Ta2Ni5 (space group Ibam), (110) surface, 11.0 Å film
functional: PBEsol
E_vac − EF: 4.54 eV

CaIn2Ir4Ge4, (001) film, about 13 Å thick (on the ordered crystal's own axes)
functional: r²SCAN
E_vac − EF: 5.02 eV